| Compound | Case | Method | Remark | Result |
|---|---|---|---|---|
| HfO2 (polar orthorhombic Pca2₁) doped with Al on 6.25% of the cation sublattice and charge-balanced by vacancies on 1.56% of O sites | (001) thin film under 0% epitaxial strain, equal biaxial, one Hf30Al2O63 SQS supercell, single-domain, Cartesian 1 along the longest lattice vector of the polar cell, 3 along +P with fluorite as the zero of polarization | DFT (LDA) | not checked against measurements | piezoelectric stress coefficient e33 -1.25 C/m²; piezoelectric stress coefficient e31 -1.12 C/m²; piezoelectric stress coefficient e32 -1.38 C/m²; piezoelectric stress coefficient e15 -0.17 C/m²; piezoelectric stress coefficient e24 0.93 C/m² |
| polar orthorhombic (Pca21) HfO2 with Ce on 12.5% of the cation sites, with the dopants clustered on neighbouring sites | stress-free, Hf28Ce4O64 cell, single domain, axis 1 the long one and 3 along the polarization as counted from fluorite | r²SCAN+rVV10 | not checked against measurements | piezoelectric stress coefficient e33 -1.57 C/m²; piezoelectric stress coefficient e31 -1.49 C/m²; piezoelectric stress coefficient e32 -1.44 C/m²; piezoelectric stress coefficient e15 -0.17 C/m²; piezoelectric stress coefficient e24 0.62 C/m² |
| wurtzite Zn0.67Mg0.33O with Ca on 8.33% of the cation sites | stress-free, one quasi-random Zn28Mg16Ca4O48 cell, single domain | DFT (LDA) | not checked against measurements | piezoelectric stress coefficient e33 1.65 C/m²; piezoelectric stress coefficient e31 -0.65 C/m²; piezoelectric stress coefficient e15 -0.48 C/m²; piezoelectric modulus e31,f of a laterally clamped film -1.72 C/m² |
| Hf0.5Zr0.5O2 (polar orthorhombic Pca2₁) doped with Ba on 6.25% of the cation sublattice and charge-balanced by vacancies on 3.12% of O sites | (001) thin film under -2% epitaxial strain, equal biaxial, one Hf15Zr15Ba2O62 SQS supercell, single-domain, Cartesian 1 along the longest lattice vector of the polar cell, 3 along +P with fluorite as the zero of polarization | DFT-PBEsol | not checked against measurements; functionals disagree widely | piezoelectric stress coefficient e33 -1.01 C/m² |
| HfO2 (polar orthorhombic Pca2₁) doped with Al on 12.5% of the cation sublattice and charge-balanced by vacancies on 3.12% of O sites | (111) thin film under 0% epitaxial strain, equal biaxial, one Hf28Al4O62 SQS supercell, single-domain, Cartesian 1 along the longest lattice vector of the polar cell, 3 along +P with fluorite as the zero of polarization | DFT (LDA) | not checked against measurements; a more distorted form of the stress-free polar phase is lower | piezoelectric stress coefficient e33 -2.09 C/m²; piezoelectric stress coefficient e31 -1.47 C/m²; piezoelectric stress coefficient e32 -1.48 C/m²; piezoelectric stress coefficient e15 -0.06 C/m²; piezoelectric stress coefficient e24 0.58 C/m² |
| wurtzite GaN co-doped with Li (8.33% of cation sites) and Si (16.7% of cation sites) | fully relaxed, single Ga36Si8Li4N48 SQS, single domain | DFT-HSE06 | not checked against measurements | piezoelectric stress coefficient e33 0.77 C/m²; piezoelectric stress coefficient e31 -0.36 C/m²; piezoelectric stress coefficient e15 -0.27 C/m²; piezoelectric modulus e31,f of a laterally clamped film -0.54 C/m² |
| HfO2 (polar orthorhombic Pca2₁) doped with In on 6.25% of the cation sublattice and charge-balanced by vacancies on 1.56% of O sites | (001) thin film under -2% epitaxial strain, equal biaxial, one Hf30In2O63 SQS supercell, single-domain, Cartesian 1 along the longest lattice vector of the polar cell, 3 along +P with fluorite as the zero of polarization | r²SCAN+rVV10 | not checked against measurements | piezoelectric stress coefficient e33 -0.66 C/m²; piezoelectric stress coefficient e31 -0.78 C/m²; piezoelectric stress coefficient e32 -1.27 C/m²; piezoelectric stress coefficient e15 0.03 C/m²; piezoelectric stress coefficient e24 0.73 C/m² |
| polar orthorhombic (Pca21) Hf0.5Zr0.5O2 with In on 18.8% of the cation sites and compensating vacancies on 4.69% of the O sites | stress-free, one quasi-random Hf13Zr13In6O61 cell, single domain, axis 1 the long one and 3 along the polarization as counted from fluorite | DFT (LDA) | not checked against measurements; the polar phase is strongly distorted; a more distorted form of the stress-free polar phase is lower | piezoelectric stress coefficient e33 -0.36 C/m²; piezoelectric stress coefficient e31 0.28 C/m²; piezoelectric stress coefficient e32 -0.73 C/m²; piezoelectric stress coefficient e15 0.10 C/m²; piezoelectric stress coefficient e24 0.82 C/m² |
| polar orthorhombic (Pca21) ZrO2 with Cd on 6.25% of the cation sites and compensating vacancies on 3.12% of the O sites | stress-free, one quasi-random Zr30Cd2O62 cell, single domain, axis 1 the long one and 3 along the polarization as counted from fluorite | DFT-PBEsol | not checked against measurements | piezoelectric stress coefficient e33 -1.17 C/m²; piezoelectric stress coefficient e31 -1.05 C/m²; piezoelectric stress coefficient e32 -1.60 C/m²; piezoelectric stress coefficient e15 -0.13 C/m²; piezoelectric stress coefficient e24 0.64 C/m² |
| wurtzite ZnO doped with 16.7% Mg on the cation sites | fully relaxed, single Zn40Mg8O48 SQS, single domain | DFT-r2SCAN | not checked against measurements | piezoelectric stress coefficient e33 1.32 C/m²; piezoelectric stress coefficient e31 -0.63 C/m²; piezoelectric stress coefficient e15 -0.48 C/m²; piezoelectric modulus e31,f of a laterally clamped film -1.32 C/m² |
| wurtzite GaN co-doped with Mg (4.17% of cation sites) and Zr (4.17% of cation sites) | fully relaxed, single Ga44Mg2Zr2N48 SQS, single domain | r²SCAN+rVV10 | not checked against measurements | piezoelectric stress coefficient e33 0.97 C/m²; piezoelectric stress coefficient e31 -0.46 C/m²; piezoelectric stress coefficient e15 -0.31 C/m²; piezoelectric modulus e31,f of a laterally clamped film -0.74 C/m² |
| ZrO2 (polar orthorhombic Pca2₁) doped with Sr on 3.12% of the cation sublattice and charge-balanced by vacancies on 1.56% of O sites | (111) thin film under +3% epitaxial strain, equal biaxial, one Zr31SrO63 SQS supercell, single-domain, Cartesian 1 along the longest lattice vector of the polar cell, 3 along +P with fluorite as the zero of polarization | DFT (LDA) | not checked against measurements | piezoelectric stress coefficient e33 -1.43 C/m²; piezoelectric stress coefficient e31 -1.00 C/m²; piezoelectric stress coefficient e32 -2.34 C/m²; piezoelectric stress coefficient e15 -0.09 C/m²; piezoelectric stress coefficient e24 1.21 C/m² |
| wurtzite ZnO doped with 8.33% Ca on the cation sites | (0001) film, +2% biaxial strain, one Zn44Ca4O48 SQS, single-domain | DFT-PBEsol | not checked against measurements | piezoelectric stress coefficient e33 1.75 C/m²; piezoelectric stress coefficient e31 -0.47 C/m²; piezoelectric stress coefficient e15 -0.38 C/m²; piezoelectric modulus e31,f of a laterally clamped film -1.62 C/m² |
| Al,F-codoped polar orthorhombic HfO2 (Pca2₁) with Al on 12.5% of cation sites and F on 6.25% of anion sites | zero stress, single Hf28Al4O60F4 SQS, single domain, axis 1 ∥ long axis, axis 3 ∥ P (fluorite reference) | DFT (LDA) | not checked against measurements; a more distorted form of the stress-free polar phase is lower | piezoelectric stress coefficient e33 -1.41 C/m²; piezoelectric stress coefficient e31 -2.24 C/m²; piezoelectric stress coefficient e32 -1.67 C/m²; piezoelectric stress coefficient e15 -0.39 C/m²; piezoelectric stress coefficient e24 0.51 C/m² |
| HfO2 (polar orthorhombic Pca2₁) doped with La on 12.5% of the cation sublattice and charge-balanced by vacancies on 3.12% of O sites | zero stress, single Hf28La4O62 SQS, single domain, axis 1 ∥ long axis, axis 3 ∥ P (fluorite reference) | DFT (LDA) | not checked against measurements; the polar phase is strongly distorted | piezoelectric stress coefficient e33 -0.21 C/m²; piezoelectric stress coefficient e31 -0.61 C/m²; piezoelectric stress coefficient e32 -1.00 C/m²; piezoelectric stress coefficient e15 0.21 C/m²; piezoelectric stress coefficient e24 0.72 C/m² |
| wurtzite GaN co-doped with Zn (8.33% of cation sites) and Hf (8.33% of cation sites) | (0001) film, 0% biaxial strain, one Ga40Zn4Hf4N48 SQS, single-domain | DFT-PBEsol | not checked against measurements | piezoelectric stress coefficient e33 1.15 C/m²; piezoelectric stress coefficient e31 -0.50 C/m²; piezoelectric stress coefficient e15 -0.28 C/m²; piezoelectric modulus e31,f of a laterally clamped film -0.87 C/m² |